DFT results

| crystal | symmetry | system | lab value | method | remark | result |
|---|---|---|---|---|---|---|
| TiMnFe4 | F-43m | sheared by +3.38% between the [001] and [110] axes | - | AM05 | - | density of states within about 0.2 eV of the Fermi level 0.864 states/eV per atom; spin polarisation near the Fermi level 17.41 %; largest spin moment on one atom 3.174 μB |
| Nb2Se5 | Pmmn | - | - | mBEEF | - | electron effective mass 0.52 electron masses |
| LaCuAl4Ge2 | R-3m | - | - | WC | doubtful: it includes the strain energy of another functional's geometry | formation energy -0.38 eV per atom |
| MnGeTe4 | C2/m | - | - | r2SCAN meta-GGA | doubtful: it includes the strain energy of another functional's geometry | formation energy -0.15 eV per atom |
| MgLa2FeO6 | C2/m | at a pressure of 4 GPa | - | r2SCAN meta-GGA | doubtful: the cells may be in different spin or electronic states, so their differences needn't come from the stated change | lattice constant a 9.398 Å; lattice constant b 5.359 Å; lattice constant c 5.474 Å; density 6.699 g/cm³; mean distance to the nearest neighbour 1.990 Å; shortest distance from Fe to its first shell of neighbours 1.862 Å |
| RuRhPtAl | F-43m | - | - | RPA@PBEsol | doubtful: it includes the strain energy of another functional's geometry | formation energy -0.25 eV per atom |
| AgRh2CoAl4 | R-3m | - | - | HSE06 hybrid DFT | - | density of states within about 0.2 eV of the Fermi level 0.361 states/eV per atom |
| Fe4Ir3Ni | I4/mmm | - | - | DFT (PBEsol) | not the ground state | magnetic moment 1.14 μB per atom |
| CrGaF6 | R-3 | - | - | DFT (PBEsol) | - | elastic constant C44 66.96 GPa; largest spin moment on one atom 2.795 μB; magnetocrystalline anisotropy (positive for an easy axis) -0.003 meV/atom; magnetocrystalline anisotropy per volume (positive for an easy axis) -0.034 MJ/m³; orbital moment of the most magnetic element -0.040 μB; Poisson's ratio (Hill average) 0.095 |
| B3 BeSe | - | ε_biax = -3% in the (111) plane | - | GLLB-SC | - | electron effective mass 0.34 electron masses |
| Mn2Fe5Ni3 | P2/m | - | - | DFT (PBEsol) | doubtful | lattice constant a 4.288 Å; lattice constant b 2.452 Å; lattice constant c 10.17 Å; density 8.885 g/cm³; mean distance to the nearest neighbour 2.434 Å; β of the conventional cell 98.86 ° |
| NaCaIrH6 | P42/mmc | - | - | r2SCAN meta-GGA | - | energy relative to the F-43m order 6.565 meV/atom |
| Ti2Mg5 | R-3m | - | - | DFT (PBEsol) | - | density of states within about 0.2 eV of the Fermi level 0.669 states/eV per atom |
| TiIrSi | Pnma | at a pressure of 5 GPa | - | DFT (PBEsol) | - | density of states within about 0.4 eV of the Fermi level 0.629 states/eV per atom |
| SrFeBi2O6 | R3 | [0001] axis strained uniaxially by +3% | - | DFT (PBEsol) | - | magnetic moment 0.40 μB per atom |
| Ga4AlAs5 | I-4 | - | - | DFT-LDA | - | electron effective mass 0.05 electron masses |
| MoRh2 | I4/mmm | - | MoRh2 (ε, hexagonal, P63/mmc): band gap 0 eV (a metal, no gap) | HSE06 hybrid DFT | - | computed band gap 0.00 eV |
| Mn4Pd3Ni | I4/mmm | - | - | HSE12s | - | computed band gap 0.00 eV |
| LuGaB2O6 | R-3 | - | - | r2SCAN meta-GGA | - | elastic Debye temperature 583.9 K |
| Fe6Cu3PdRu2 | P4/mmm | - | - | PET-OMat-S (machine-learned potential) | - | lowest optical phonon at the zone centre (negative if imaginary) 51.21 cm⁻¹ |
| La2FeGe4 | Amm2 | - | - | DFT (PBEsol) | - | magnetic moment 0.24 μB per atom |
| Ca5Ag4Al | P4/mmm | - | - | DFT (PBEsol) | - | elastic constant C44 28.55 GPa; Poisson's ratio (Hill average) 0.297; longitudinal speed of sound in a polycrystal 3.910 km/s; transverse speed of sound in a polycrystal 2.100 km/s; elastic Debye temperature 241.1 K |
| Li2BaSnO4 | I-42m | - | - | HLE16 | doubtful | hole mass (harmonic mean over directions) 2.279 m_e |
| Co8Cu | I4/mmm | - | - | HSE06 hybrid DFT | doubtful: it relaxed to a cell whose proportions differ from the given one's by over 8% | density of states within about 0.2 eV of the Fermi level 0.279 states/eV per atom; spin polarisation near the Fermi level -23.98 %; largest spin moment on one atom 2.232 μB |